DFT results

1. Al7Zn7CuGeP8S8 [No. 160]: r2SCANh formation energy per atom -0.83 eV per atom
2. AgTa3V2O13 [R-3c]: DFT (PBEsol) net magnetization 0.00 μ_B/atom
3. Ga31Ho16Sb (101) surface [No. 8]: DFT (r2SCAN) (remark: on the Ga3Sb side of (101), next to Ga and Ho) energy of dissociatively adsorbed H2 with adjacent fragments, using the r²SCAN functional -0.46 eV
4. Mo2Nb2O11 [No. 18]: DFT (r2SCAN) formation energy per atom -2.44 eV per atom